| Compound | Symmetry | System | Theory | Remark | Result |
|---|---|---|---|---|---|
| Ir2Zn11 | I-43m | neutral Zn vacancy (12-fold site), 26-atom cell | DFT-PBEsol | doubtful | N(E) within ~0.4 eV of EF 0.400 states/eV per atom |
| Fe₆Co₃PdNi₂ | Cmmm | neutral Ni(Fe) (next to 4 Co, 4 Fe and 4 Ni), supercell of 24 atoms | DFT-PBEsol | - | N(E) within ~0.4 eV of EF 0.990 states/eV per atom; spin polarization P close to the Fermi level -41.88 %; total magnetic moment per cell 41.92 Bohr magnetons; maximum spin magnetic moment on a single atom 2.675 Bohr magnetons |
| ordered Ta₀.₅Nb₀.₅N | Pmm2 | C(N) (next to 4 Nb and 2 Ta), 25% C substitution | DFT (r2SCAN) | - | N(E) within ~0.4 eV of EF 0.325 states/eV per atom |
| beryllium | Cmcm | - | DFT-PBEsol | - | N(E) within ~0.4 eV of EF 0.066 states/eV per atom |
| FeSi-type PtAl | - | neutral Bᵢ, supercell of 32 atoms | DFT (r2SCAN) | - | N(E) within ~0.4 eV of EF 0.178 states/eV per atom |
| ordered Nb₃Al₀.₅In₀.₅ | Pm3̄ | Ta(Nb), 4.17% Ta substitution | DFT-PBE | - | N(E) within ~0.4 eV of EF 1.255 states/eV per atom |
| NbWS₃Se | P3m1 | neutral Oᵢ, supercell of 24 atoms | DFT-PBE | - | N(E) within ~0.4 eV of EF 0.224 states/eV per atom |
| Rh2CuAl | Pmm2 | - | DFT-PBEsol | - | N(E) within ~0.4 eV of EF 0.855 states/eV per atom |
| Nb₄InC₃ | P6₃/mmc | - | DFT (r2SCAN) | - | N(E) within ~0.4 eV of EF 0.276 states/eV per atom |
| Pd₂As | P31m | neutral V(Pd) (11-fold site), supercell of 27 atoms | DFT (r2SCAN) | - | N(E) within ~0.4 eV of EF 0.490 states/eV per atom |
| ordered HfVGe₀.₅Si₀.₅ | P4mm | - | DFT (LDA) | - | N(E) within ~0.4 eV of EF 0.464 states/eV per atom |
| HfZrCN | R3m | - | optB88-vdW | - | N(E) within ~0.4 eV of EF 0.238 states/eV per atom |